First-principles data

Q: What does r2SCAN+rVV10 give for PbSc2GeO6 (R3)?
A: The mean electron effective mass is 0.79 electron masses.

Q: What does TASK give for In5GaP5As (P3m1)?
A: The mean electron effective mass is 0.14 electron masses.

Task: estimate the PBEsol+U result for LiVS3 (Cm) (remark: doubtful).
Answer: mean electron effective mass 1.56 electron masses

Q: What does AM05 give for Cs2Sb2STe2Se (P1)?
A: The mean electron effective mass is 0.68 electron masses.